gas-phase reaction Ir(hfac)(chd) → Ir(hfac) + chd, chd: 1,3-cyclohexadiene, hfac: hexafluoroacetylacetonato by a collision-limit estimate on ωB97M(2)//PBE0-D3(BJ) (remark: not checked against measurements) -> log10 of an upper bound on the high-pressure rate constant in s⁻¹ at 200 °C -28.6, log10 of an upper bound on the high-pressure rate constant in s⁻¹ at 300 °C -20.0, log10 of an upper bound on the high-pressure rate constant in s⁻¹ at 400 °C -14.1
rutile-type TiO₂ with 2 substitutional Al on the Ti sublattice and 1 vacancy on the O sublattice per 16-formula-unit cell, (101) film with in-plane lattice fixed to RuO₂, most favorable arrangement found, P1 symmetry, in the ideal rutile frame, one domain, fixed-cell response at 0 K by LDA (remark: the same calculation in r2SCAN+rVV10 missed its lab check; the rutile cell can't hold a distortion that may lower it; for one orientation of the dopants; the cell is polar, so this may be a frozen ferroelectric's response; r2SCAN+rVV10 missed a lab check of how strain shifts anatase's soft mode; undoped rutile TiO2 comes out much too soft) -> out-of-plane ΔP at 1 MV/cm (softer polarity) 14.53 μC/cm², ESD (1 MV/cm, field normal to film, softer sense) 6.27 J/cm³
reaction Al(N(CH3)2)(dmap)* → Al(N(CH3)2)* + dmap* on Al-terminated θ-CuAl2(001), dmap: 1-dimethylamino-2-propoxide by optB88-vdW//rev-vdW-DF2 (remark: this method puts whole depositions too far uphill) -> ΔE_rxn (species adsorbed separately) 0.11 eV
180° ferroelectric domain wall parallel to (100) in the polar orthorhombic (Pca2_1) phase of HfO₂, wall preserving the tetragonal pattern and polar-layer alignment, Δa/a = +1.5% and Δb/b = 0% at right angles to the polar axis by r²SCAN (remark: not checked against measurements) -> domain-wall energy 241.4 mJ/m², E_b for whole-wall migration by one step, oxygen staying within its cation tetrahedron 121.9 mJ/m², change of P across the DW, with O remaining inside its cation tetrahedron 97.2 μC/cm²
amorphous In-Ga-Zn-O (In:Ga:Zn = 2:1:2), Ga atom (neighbours O at 1.88, 1.88 and 1.90 Å; H at 1.57 Å; nearest metal In at 2.98 Å; 1.57 Å from the defect) at an O vacancy holding one H (charge +1; as H on metal; the missing O was bonded to 3 In and 1 Ga; nearest metals Ga at 1.8 Å, In at 2.4 Å, In at 2.5 Å, In at 2.5 Å and Ga at 3.6 Å) by HSE06 ΔSCF on r2SCAN geometries (remark: not checked against measurements; a learned potential made the glass; without the cell's charged background, about 0.2 eV higher per unit of positive charge) -> Ga 2p XPS binding energy shift vs. the mean over Ga atoms in the defect-free film 0.32 eV
strained Si(001)-2x1:H (−1.5% in-plane, negative for compression), reaction Si2H6(g) + H* → SiH3* + SiH4(g) (exchange with a surface group; the molecule's Si atom gives one of its own H atoms to the leaving group, and takes the surface's) at a surface Si atom, lateral cell area of 2.29 nm² by r2SCAN+rVV10 -> lower bound on the TS imaginary frequency 56 cm^-1
gas-phase MoBr₄···AlH(CH₃)₂ adduct formed prior to ligand exchange to MoHBr₃ and Al(CH₃)₂Br, spin multiplicity 3 by PBE0-D3(BJ)//ωB97X-D3(BJ) (remark: not checked against measurements) -> enthalpy minus the summed enthalpies of the isolated reactants, all at 298 K -45.0 kJ mol⁻¹
amorphous Si3N4 with 4.3 NH2 and 4.3 NH per nm², carrying the product of Ru(chd)(CO)3 → Ru(chd)(CO)2* + CO, reaction Ru(chd)(CO)2* + H2 → Ru(chd)(CO)(H2)* + CO (with the co-reactant's H-H bond parted), lateral cell area 1.16 nm², under 10 Pa of gas by transition-state theory on r2SCAN+rVV10 (remark: not checked against measurements; a lower path may exist; its edge-sharing tetrahedra may be unusually reactive; one patch of a glass that a learned potential made; the slab has a lower form; with estimated vibrations) -> log10 of the pre-exponential factor for the reaction from the adsorbed state in s⁻¹ at 250 °C 12.0, common logarithm of the forward reaction rate coefficient (per second, from the adsorbed state) at 250 °C -4.3